First-principles data

Ag3 Ga2 In1 Se6 (I4̄) was studied in r2SCAN+rVV10 and r2SCAN (remark: signs depend on the cell's orientation), where its piezoelectric constant e14 equals -0.35 C m⁻², its piezoelectric constant e15 equals 0.01 C m⁻², its piezoelectric constant e31 equals 0.02 C m⁻² and its piezoelectric constant e36 equals -0.09 C m⁻².

Sr3HfV2O9 (C2) was studied in r2SCAN+U and HSE06 (remark: signs depend on the cell's orientation), where its piezoelectric constant e14 equals 1.36 C m⁻², its piezoelectric constant e16 equals 0.88 C m⁻², its piezoelectric constant e21 equals 0.84 C m⁻², its piezoelectric constant e22 equals 1.55 C m⁻², its piezoelectric constant e23 equals 0.88 C m⁻² and its piezoelectric constant e25 equals 0.73 C m⁻².

Within r2SCAN+rVV10 and r2SCAN, Bi2Te2S (R3m) (remark: signs depend on the cell's orientation) is found to have a piezoelectric constant e15 of -0.61 C m⁻², a piezoelectric constant e22 of 0.51 C m⁻², a piezoelectric constant e31 of -0.33 C m⁻² and a piezoelectric constant e33 of -0.72 C m⁻².

Within DFT (r2SCAN), C3 O9 Rb2 Sr2 (I2₁3) (remark: signs depend on the cell's orientation) is found to have a piezoelectric constant e14 of -0.04 C m⁻².

Within r2SCAN+rVV10 and r2SCAN, Ge2P2S6 (Pc) (remark: signs depend on the cell's orientation) is found to have a piezoelectric constant e11 of -0.85 C m⁻², a piezoelectric constant e12 of -0.20 C m⁻², a piezoelectric constant e13 of -0.32 C m⁻², a piezoelectric constant e15 of -0.29 C m⁻², a piezoelectric constant e24 of -0.06 C m⁻² and a piezoelectric constant e26 of -0.22 C m⁻².

I-copper tungsten sulfide was studied in r2SCAN+rVV10 and r2SCAN (remark: signs depend on the cell's orientation), where its piezoelectric constant e14 equals -0.04 C m⁻² and its piezoelectric constant e36 equals 0.03 C m⁻².

Within r2SCAN+rVV10 and r2SCAN, Hg1 Se2 Zn1 (I4̄2d) (remark: signs depend on the cell's orientation) is found to have a piezoelectric constant e14 of 0.27 C m⁻² and a piezoelectric constant e36 of 0.28 C m⁻².

Within DFT (r2SCAN), N4 W1 Zn3 (I4̄2m) (remark: signs depend on the cell's orientation) is found to have a piezoelectric constant e14 of -0.31 C m⁻² and a piezoelectric constant e36 of -0.38 C m⁻².

Ba3ZnB5O10(PO4) (Pmn21) was studied in DFT (r2SCAN) (remark: signs depend on the cell's orientation), where its piezoelectric constant e15 equals 0.19 C m⁻², its piezoelectric constant e24 equals -0.27 C m⁻², its piezoelectric constant e31 equals 0.36 C m⁻², its piezoelectric constant e32 equals -0.22 C m⁻² and its piezoelectric constant e33 equals -0.03 C m⁻².

Within r2SCAN+rVV10 and r2SCAN, ZrSe2 (P63mc) (remark: signs depend on the cell's orientation) is found to have a piezoelectric constant e15 of -0.07 C m⁻², a piezoelectric constant e31 of 0.05 C m⁻² and a piezoelectric constant e33 of 0.06 C m⁻².

Within DFT (r2SCAN), O8 Si1 Zr3 (I4̄2m) (remark: signs depend on the cell's orientation) is found to have a piezoelectric constant e14 of 2.79 C m⁻² and a piezoelectric constant e36 of 1.23 C m⁻².

Cu2ZnSnS4 (P-42c) was studied in DFT (r2SCAN) (remark: signs depend on the cell's orientation), where its piezoelectric constant e14 equals 0.16 C m⁻² and its piezoelectric constant e36 equals 0.20 C m⁻².